* tetragonal W5As4 (space group I4/m): r2SCAN C16 34.7 GPa
* V(PO4)F (space group C2/c): r²SCAN+U C11 301 GPa, C12 69.5 GPa, C13 94.8 GPa, C22 74.9 GPa, C23 19.0 GPa, C33 175 GPa
* monoclinic Ni3Ge4 (space group C2/m): r2SCAN C46 11.9 GPa
* RuPt2Al4 (space group R-3m): r2SCAN C11 315 GPa, C12 117 GPa, C13 112 GPa, C33 309 GPa, C44 88.4 GPa, C14 -3.8 GPa
* monoclinic WCoNi4 (space group C2/m): r2SCAN C46 -53.2 GPa
* monoclinic Ba2GeP2 (space group P2_1/c): r²SCAN+rVV10 C46 -6.0 GPa
* trigonal Bi8Se7 (space group P-3m1): r²SCAN+rVV10 C11 80.7 GPa, C12 29.2 GPa, C13 25.2 GPa, C33 36.5 GPa, C44 22.2 GPa, C14 -12.3 GPa
* tetragonal Ca4GeAs (space group P4/mmm): r2SCAN C11 75.1 GPa, C12 34.6 GPa, C13 14.0 GPa, C33 91.7 GPa, C44 19.8 GPa, C66 40.7 GPa